crystal; space group; case; measured; functional; remark; enthalpy of formation [eV per atom]
Sr4AlIn3Sn4; P3m1; -; -; PET-MAD-S 1.6 (machine-learned potential); -; -0.60
InAlS₃; R3̄, No. 148; -; -; SCAN; doubtful: it includes the strain energy of another functional's geometry; -0.99
La₂O₂Bi₂SeS₃; -; 2D sheet; -; r²SCAN; doubtful: it includes the strain energy of another functional's geometry; -1.93
CsLuS₂; R3̄m, No. 166; -; -; PET-OMAD-S (machine-learned potential); -; -1.72
Al₃Ga₃As₄Sb₂; Cm, No. 8; -; -; r²SCAN; -; -0.42
HfTiGeSiO₈; Pm, No. 6; -; -; revPBE; doubtful: it includes the strain energy of another functional's geometry; -2.49
SiGe; R3̄m, No. 166; -; -; WC; doubtful: it includes the strain energy of another functional's geometry; 0.02
In₂GaAl₂As₅; Cm, No. 8; -; -; PW91; doubtful: it includes the strain energy of another functional's geometry; -0.36
iridarsenite (iridium diarsenide); -; -; -; PBE; doubtful: it includes the strain energy of another functional's geometry; -0.35
epsilon-Cu₃Sn; Pmmn, No. 59; -; formation enthalpy -32.8 kJ/mol (orthorhombic Cu3Ti type); PET-OMAD-S (machine-learned potential); -; -0.02
SbSn2; P2; -; -; PBE; -; 0.05
VSnS₄; C2/m, No. 12; -; -; r2SCAN+rVV10; -; -0.75
SrAu₂O₄; I4₁/a, No. 88; -; -; LDA; doubtful: it includes the strain energy of another functional's geometry; -1.38
InGa₃Sb₄; P4̄3m, No. 215; -; -; PET-MAD-S 1.6+D3(BJ) (machine-learned potential); -; -0.20
In₇AlP₂As₆; Pm, No. 6; -; -; PBEsol+D3(BJ); doubtful: it includes the strain energy of another functional's geometry; -0.13
ε-titanium monoxide; -; -; TiO (phase not stated): formation enthalpy -518 kJ/mol (298 K); LDA; -; -2.98
WMo2S3Se3; Cm; -; -; SevenNet-l3i5+D3(BJ) (machine-learned potential); -; -0.82
Pt₂S₂SeTe; P3m1, No. 156; -; -; LDA; doubtful: it includes the strain energy of another functional's geometry; -0.43
Al₅SbPAs₃; Cm, No. 8; -; -; PW91; doubtful: it includes the strain energy of another functional's geometry; -0.47
Bi4InSbTe9; Cm; sheet, 1 layer; -; r2SCAN+D4; doubtful: it includes the strain energy of another functional's geometry; -0.21
YSc2AlN4; P2/m; -; -; SevenNet-l3i5 (machine-learned potential); -; -1.54
Pt₂STe; R3m, No. 160; 2D sheet, number of layers: 1; -; MACE-MPA-0 (machine-learned potential); doubtful: it includes the strain energy of another functional's geometry; -0.28
RhPtAl₂; P4/mmm, No. 123; -; -; PBE; -; -1.00
Pd2TeS3; P21; -; -; MACE-MPA-0 (machine-learned potential); -; -0.16